Calculated properties

crystal; symmetry; method; result
TiAg₂TeO₆; No. 146; r2SCAN shifted to the HSE06 gap; "refractive index at 589 nm (across c) 2.28; refractive index at 589 nm (along c) 2.22"
Pu2VCl8; C2/m; r2SCAN+U+rVV10; net magnetic moment 1.2 μB/atom
CaY2MoO6; P1; HSE06; sizes of the largest moments within atomic spheres (Mo) 1.09 μB
ordered Pd₃In₀.₇₅Al₀.₂₅; No. 123; r2SCAN; "mean Bader basin volume (Pd) 16.6 Å³; mean Bader basin volume (In) 14.6 Å³; mean Bader basin volume (Al) 7.2 Å³"
Zn₂LaSb₂; No. 164; r2SCAN+rVV10; "interband ε2 (0.5 eV) 19; interband ε2 (0.75 eV) 24; interband ε2 (1 eV) 9.5; interband ε2 (1.25 eV) 11; interband ε2 (1.5 eV) 11; interband ε2 (2 eV) 15"
C17H8F3N5; P-1; r2SCAN+rVV10; "mean Bader basin volume (C) 9.4 Å³; mean Bader basin volume (H) 6.4 Å³; mean Bader basin volume (N) 16.6 Å³; mean Bader basin volume (F) 15.5 Å³"
CoNb4Te4; Pbam; r2SCAN+rVV10; formation energy -0.5 eV/atom
Zn₄Au₅Ni; No. 123; r2SCAN; "permittivity at 633 nm (ε1) -18; permittivity at 633 nm (ε2) 13"
Ga₂Sr₈O; No. 12; r2SCAN+rVV10; formation energy -0.6 eV/atom
HgGeSe; No. 156; r2SCAN+rVV10; band centre from the valence band top (filled shells, Se 4p) -3.77 eV
AgHg3F7; C2/m; r2SCAN shifted to the HSE06 gap; "calculated onset above band gap 0.71 eV; onset of direct absorption at 10 per μm 4.72 eV; direct absorption at 589 nm 0.74 per μm; efficiency of an ideal solar cell 0.5 μm thick by direct absorption 14.5 %"
BiCaCs; No. 129; r2SCAN+rVV10; "quadrupole coupling size (Ca) 1.58 MHz; highest NQR line (Ca) 0.339 MHz; field gradient Vzz (Bi) 8.72 ×10²¹ V/m²; field gradient's asymmetry (Bi) 0.00; quadrupole coupling size (Bi) 89.0 MHz; highest NQR line (Bi) 14.8 MHz"